Calculated properties

## TaSi₂ in I4/mmm, (001) face, 8.2 Å thick film
RPBE results
DOS within ~0.2 eV of EF: 0.388 states/eV per atom

## FePd in R-3m
r²SCAN results
DOS within ~0.2 eV of EF: 0.851 states/eV per atom
Fermi velocity averaged over the Fermi surface: 3.974 10⁵ m/s
spin polarization near EF: -68.37 %
largest single-site spin moment (m_max): 3.155 μ_B
measured: FePd (CuAu (L1_0) type, ordered, P4/mmm): ordered moment = 2.9 μB (for Fe, extrapolated to 0 K, neutron diffraction and magnetization)

## TaMoN2 in P-3m1, (10-10) surface, 4.9 Å film
PBE results
remark: doubtful
DOS within ~0.2 eV of EF: 0.377 states/eV per atom

## Ni₂GaBi in Pmn2₁, (100) face, 8.1 Å thick film
PBE results
DOS within ~0.2 eV of EF: 0.680 states/eV per atom

## Ta₂VC₃ in Immm, (001) face, 9.2 Å thick film
r²SCAN results
DOS within ~0.2 eV of EF: 0.422 states/eV per atom

## Si2CGe in P3m1
PBE results
DOS within ~0.2 eV of EF: 0.234 states/eV per atom

## HfSeTe in P3m1, sheet, 2 layers
LDA results
DOS within ~0.2 eV of EF: 0.200 states/eV per atom

## D022 TiAl3 in I4/mmm, (100) surface, 9.5 Å film
PBEsol results
DOS within ~0.2 eV of EF: 0.707 states/eV per atom

## HfTiN in Pmn2₁
PBE+rVV10L results
DOS within ~0.2 eV of EF: 0.467 states/eV per atom

## NbWSe₄ in Pmmn, two-dimensional (2D) nanosheet, 1-layer
LDA results
DOS within ~0.2 eV of EF: 0.603 states/eV per atom

## PtPd₂Ni₃Si₃ in Amm2
PBEsol results
DOS within ~0.2 eV of EF: 0.244 states/eV per atom
Voigt–Reuss–Hill shear modulus: 69.81 GPa
Young's modulus (Voigt–Reuss–Hill average): 189.4 GPa

## WMo in Cmmm, (010) face, 8.9 Å thick film
AM05 results
DOS within ~0.2 eV of EF: 0.838 states/eV per atom